When Fe₂CoPd (R3m, rhombohedral) (in the unit cell of Fe₂CoNi) is calculated with PBE, the net magnetic moment μ is 1.8 Bohr magnetons per atom.
We ran LDA on Sr₂MnFeO₆ (P4/mmm, tetragonal) (biaxial ε∥ = +1.5%, (001) plane) and found that its net magnetic moment μ is 0.6 Bohr magnetons per atom.
When FeCo₂Ni (P2/m, monoclinic) (in the unit cell of FeCo₂Pd) is calculated with PBE, the net magnetic moment μ is 1.7 Bohr magnetons per atom.
We ran PBE on PbFe₂ZrO₆ (R3, rhombohedral) (under uniaxial strain of -1% in the [0001] direction) and found that its net magnetic moment μ is 0.0 Bohr magnetons per atom.
We ran r2SCAN on CsNiW₂O₈ (P3̄m1, trigonal) and found that its net magnetic moment μ is 0.2 Bohr magnetons per atom.
We ran r2SCAN on K₂Co₂B₂O₇ (P3̄1c, trigonal) and found that its net magnetic moment μ is 0.0 Bohr magnetons per atom.
We ran PBEsol on Sr₂ZrRuO₆ (I4/m, tetragonal) and found that its net magnetic moment μ is 0.2 Bohr magnetons per atom.
When CsSi₃VO₉ (P6̄c2, hexagonal) is calculated with r2SCAN, the net magnetic moment μ is 0.0 Bohr magnetons per atom.